formula  symmetry  case  theory  remark  result
α-quartz SiO2  P3221  Ga on Si's site next to interstitial Cu, in its lowest form at each charge  HSE06 hybrid DFT  not checked against measurements  (+/0) level relative to the valence band maximum 2.74 eV; pressure derivative of the (+1/0) level position above the valence-band maximum 49 meV/GPa; pressure coefficient of the depth of the (+1/0) charge transition level below the conduction band edge 56 meV/GPa
shorted MIM capacitor with a wurtzite Al<sub>0.67</sub>Sc<sub>0.33</sub>N(0001) dielectric and Al(111) electrodes  -  8 cation planes thick, ordered alloy with zigzag chains of the rarer cation, fcc Al strained to fit the film, abrupt single-domain model, polarized from bottom to top, with one N vacancy in the outermost layer at the bottom interface, one per 55 Å², neutral cell, planes counted from the interface that the polarization points away from  r2SCAN+rVV10  not checked against measurements; an electrode reconstructed  average Bader charge of the cations in cation plane 7 2.23 e; average Bader charge of the cations in cation plane 8 2.05 e
non-crystalline In-Zn oxide of metal composition In:Zn = 1:3  -  O atom (bonded to 2 In and 2 Zn; 3.73 Å from the defect) at interstitial H (charge -1; as H on metal; nearest metals Zn at 1.6 Å, Zn at 2.4 Å, Zn at 2.4 Å, Zn at 2.7 Å and Zn at 3.2 Å)  LAK on r2SCAN geometries  such values missed their lab check; a learned potential made the glass; usually not the lowest form at this charge; includes a lasting rearrangement of the glass  oxygen-17 quadrupolar coupling C_Q -2.30 MHz
4H-silicon carbide  -  Se at the C position (Se<sub>C</sub>), 4H polytype, charge +2, on the C site with 4 Si at 1.89 Å, atom: C with 4 Si at 1.84 to 1.90 Å, 3.2 Å from the defect  HSE06 ΔSCF on r2SCAN geometries  such values missed their lab check  C 1s XPS chemical shift vs. the equivalent site in the defect-free crystal 0.92 eV; C 1s binding energy minus its site-averaged value in the defect-free lattice 0.89 eV
hexagonal lanthanum oxide  P-3m1, No. 164  N–Si defect pair (N<sub>O</sub>–Si<sub>La</sub>), charge +2, at a 4-fold site of O, C1 symmetry, atom: the defect's N, with 1 O, 1 Si and 3 La as neighbours  r2SCAN meta-GGA  -  highest single-atom vibrational wavenumber with all other atoms frozen 732 1/cm; ν̃_E (intermediate-stiffness axis, all other atoms fixed) 530 1/cm; Einstein wavenumber along the softest principal axis (all other atoms fixed) 271 1/cm
hydroxylated monoclinic ZrO2(001), with 7.5 bridging OH per nm²  -  band of the bend of OH bonded to Mo and two Zr (the lower in wavenumber of 2 such; one mode per cell) at the reacting site after the step O-H* + MoO2Cl2 → O-MoO2Cl* + HCl, 1.1 nm² cell  DFT (PBEsol)  such values missed their lab check in r2SCAN+rVV10; the product may have lower forms; less sure, as it couples to atoms that were held  harmonic normal-mode frequency 563 1/cm
SiHN(CH<sub>3</sub>)<sub>2</sub>* → SiN(CH<sub>3</sub>)<sub>2</sub>* + H* on Si/Ti-terminated Ti<sub>5</sub>Si<sub>3</sub>(0001)  -  -  rev-vdW-DF2  this method missed its lab check; the program warned about an electronic state; the barrier may be too low, as DFT didn't follow the whole path  forward barrier E<sub>a</sub>,fwd, referenced to the adsorbed reactant 0.68 eV
reaction 1/2 [Cu(iPr-amd)]2(g) + 1/2 [Al(N(CH3)2)3]2(g) → Cu(s) + Al(N(CH3)2)2(iPr-amd)(g) + CH3NCH2(g) + 1/2 H2(g)  -  iPr-amd: N,N'-diisopropylacetamidinate  RPBE//rev-vdW-DF2  this method missed its lab check, putting depositions too far uphill  reaction energy without zero-point or thermal corrections -0.09 eV; Gibbs reaction energy at 200 °C, all gases at 1 bar each -1.62 eV; Gibbs reaction energy at 300 °C, all gases at 1 bar each -1.89 eV; Gibbs reaction energy at 400 °C, all gases at 1 bar each -2.17 eV
substitutional Sn on Si sites at the (113) twin boundary in C54 TiSi<sub>2</sub>  -  2.79 solute atoms per nm², with a the shortest axis and c the longest  LAK + Landauer transport  the same calculation in r2SCAN missed its lab check on pure metals' clean boundaries; may not be converged  segregation-induced change in GB specific resistance 0.22 fΩ m²; specific resistance 1.88 fΩ m²; mean electron reflectance 53.2 %; specific Landauer conductance (per unit area) 0.2829 ×10¹⁵ S/m²
Mo(PF3)6 adsorbed on Si-terminated tetragonal MoSi2(112) precovered with 2.4 Cl per nm²  -  1.65 nm² cell  rev-vdW-DF2  -  Bader charge on the adsorbate (net) -0.10 e; adsorbate-induced work function change -0.17 eV; highest harmonic vibrational frequency of the adsorbate 911 1/cm
pristine TiN(100)  -  ordered monolayer of the carboxylic acid C19H38O2 (R-COOH → RCOO* + ½ H2, R = octadecyl), 4.48 molecules per nm², 2 per cell  rev-vdW-DF2  -  number of gauche dihedrals in the tail chains 0 per cell; mean molecule–substrate bond count 2 per molecule; mean molecule–substrate oxygen–titanium bond distance 2.07 Å
aqueous [Sb(O2)(OH)5]²⁻  -  octahedral, singlet, ligand bound by 1 O; ligand, in any protonation state: peroxide  B3LYP-D4/C-PCM with no outer waters  -  d(O–H) of the most positively charged hydrogen 0.971 Å; ZPE correction 183.6 kJ/mol; coordination number of antimony 6
CH<sub>3</sub>C(CH<sub>3</sub>)O/Pt(111) adsorption system  -  -  rev-vdW-DF2  this method missed its lab check  adsorption energy (negative values indicate binding) -0.67 eV; E<sub>f</sub> [CH<sub>4</sub>(g)/H<sub>2</sub>O(g)/H<sub>2</sub>(g) reference] 2.19 eV
C  Fd-3m  Li on C's site, charge 0, spin 3/2, about C3v symmetry, nucleus: C with 3 C at 1.49 Å and 1 Li at 1.78 Å, 2.93 Å from the atom with the most spin, mean of 3 alike  DD-PBE0 on HSE06 geometries  -  isotropic HFCC for ¹³C 32.2 MHz; b(¹³C) (where A∥ = a + 2b) 17.7 MHz; ∫(ρ↑ − ρ↓) dV over the atom's Voronoi cell 0.430 electrons
bare, unpassivated NiSi(010) (space group No. 62, Pnma setting, b shortest)  -  C atom (bonded to 3 H and Si; one of 3 alike) of intact adsorbed SiMe3(OH), coverage 0.89 per nm²  r2SCAN ΔSCF on r2SCAN+rVV10 geometries  its lab check passed, but had no case like this; the thin slab distorts; the surface is metastable, as it has a lower form; the hole is probably overscreened in this small cell  C 1s core-level binding energy (CLBE, Fermi-level reference, aligned to one measured peak) 284.72 eV
Si3N4  -  recoiling Si atom, β-Si3N4 structure, bonded to 4 N, 182-atom cell at 0 K, kicked along [-0.54 0.06 0.49 -1], 34° from pointing at a bonded neighbour, on a line that passes 0.3 Å from the Si atom 3.0 Å ahead, one trajectory after a recoil of 97.2 eV  r2SCAN molecular dynamics  -  excess potential energy over the defect-free crystal at t = 412.7 fs 31.91 eV